First-principles data

- Sc6SnAs2Te3 in C2/m: r²SCAN colour CIELAB (L*) 66, colour CIELAB (a*) 3, colour CIELAB (b*) 0.00, colour CIELAB (C*) 3
- TiMo₂Si₆ in C222: r²SCAN colour CIELAB (L*) 77, colour CIELAB (a*) 1, colour CIELAB (b*) 1, colour CIELAB (C*) 1
- TaV₄W₃ in Pmmm: r²SCAN colour CIELAB (L*) 79, colour CIELAB (a*) -1, colour CIELAB (b*) 1, colour CIELAB (C*) 1
- Hf₂IrAl₃ in P6₃/mmc: r²SCAN colour CIELAB (L*) 76, colour CIELAB (a*) -1, colour CIELAB (b*) 6, colour CIELAB (C*) 6
- Sc2NiSi2 in P4/mbm: r²SCAN colour CIELAB (L*) 76, colour CIELAB (a*) 0.00, colour CIELAB (b*) 2, colour CIELAB (C*) 2
- AgCu₂SiS₄ in I4̄2m: r²SCAN colour CIELAB (L*) 43, colour CIELAB (a*) -3, colour CIELAB (b*) -10, colour CIELAB (C*) 11
- La2AgGa7 in P-4m2: r²SCAN colour CIELAB (L*) 82, colour CIELAB (a*) 0.00, colour CIELAB (b*) 0.00, colour CIELAB (C*) 0.00
- Sc₃AsP₂ in P3̄m1: r²SCAN colour CIELAB (L*) 71, colour CIELAB (a*) -2, colour CIELAB (b*) 2, colour CIELAB (C*) 3
- Ba₃Mg₄Ag₄ in Immm: r²SCAN colour CIELAB (L*) 84, colour CIELAB (a*) 1, colour CIELAB (b*) 2, colour CIELAB (C*) 2
- FePt₂ in Cmcm: r²SCAN colour CIELAB (L*) 84, colour CIELAB (a*) 0.00, colour CIELAB (b*) 2, colour CIELAB (C*) 2
- CaCu₄Al in Cmmm: r²SCAN colour CIELAB (L*) 88, colour CIELAB (a*) 1, colour CIELAB (b*) 15, colour CIELAB (C*) 15
- CuHgCr₄S₈ in F4̄3m: r²SCAN colour CIELAB (L*) 63, colour CIELAB (a*) 4, colour CIELAB (b*) -4, colour CIELAB (C*) 6
- HfTaTe₄ in P2/m: r2SCAN+rVV10 colour CIELAB (L*) 59, colour CIELAB (a*) 9, colour CIELAB (b*) -1, colour CIELAB (C*) 9
- Sr₂Cu₆P₃ in P6̄2m: r²SCAN colour CIELAB (L*) 68, colour CIELAB (a*) 9, colour CIELAB (b*) -5, colour CIELAB (C*) 10
- B2 CaCd: r²SCAN colour CIELAB (L*) 75, colour CIELAB (a*) -10, colour CIELAB (b*) -7, colour CIELAB (C*) 12
- Sr₂PdPtGa₄ in Amm2: r²SCAN colour CIELAB (L*) 78, colour CIELAB (a*) 6, colour CIELAB (b*) 11, colour CIELAB (C*) 13
- Sc₄MgPdGa₂ in R3̄m: r²SCAN colour CIELAB (L*) 77, colour CIELAB (a*) 2, colour CIELAB (b*) 3, colour CIELAB (C*) 4
- La₂Ag₃Au in Pmm2: r²SCAN colour CIELAB (L*) 81, colour CIELAB (a*) 0.00, colour CIELAB (b*) 7, colour CIELAB (C*) 7
- Y₂Zn₅Ga in Cmcm: r²SCAN colour CIELAB (L*) 77, colour CIELAB (a*) 3, colour CIELAB (b*) 3, colour CIELAB (C*) 5
- Sr₂Au₅Al in I4mm: r²SCAN colour CIELAB (L*) 85, colour CIELAB (a*) -3, colour CIELAB (b*) -2, colour CIELAB (C*) 4
- PtGa₂Al₆ in Immm: r²SCAN colour CIELAB (L*) 81, colour CIELAB (a*) -1, colour CIELAB (b*) -10, colour CIELAB (C*) 10
- La2Ru2Cu in C2/c: r²SCAN colour CIELAB (L*) 80, colour CIELAB (a*) 0.00, colour CIELAB (b*) -2, colour CIELAB (C*) 2
- Y₈IrGa₂ in C2/m: r²SCAN colour CIELAB (L*) 77, colour CIELAB (a*) 2, colour CIELAB (b*) 5, colour CIELAB (C*) 5
- LaPt₄Zn₂Al in R3̄m: r²SCAN colour CIELAB (L*) 84, colour CIELAB (a*) -1, colour CIELAB (b*) 11, colour CIELAB (C*) 11